Calculated properties

[r²SCAN] ScMgPt2Ga4 (102) [#38], top layer a half layer of Mg, then Sc: work function Φ = 3.52 eV
[r2SCAN+rVV10] La4AsSe3 (101) [#139], top layer a half layer of LaSe, then LaSe and LaAs: work function Φ = 2.34 eV
[r²SCAN] PrFeGe3 (110) [#107], top layer 2 Ge, then PrFeGe: work function Φ = 4.41 eV
[r²SCAN] Zr5AgSn3 (10-11) [#193], top layer Ag, then Zr: work function Φ = 3.75 eV
[r2SCAN+rVV10] Y4PTe3 (010) [#65], top layer Y, then 2 Te: work function Φ = 2.97 eV
[r²SCAN] Sc5O7 (010) [#12], top layer Sc5O7, then Sc5O7: work function Φ = 3.24 eV
[r²SCAN] Mn2Sb3Te (101) [#6], top layer a half layer of Te, then Sb: work function Φ = 4.76 eV
[r²SCAN] Y6AuS5 [C2/m], (001) surface, ending in AuS2 over 3 Y: work function Φ = 4.38 eV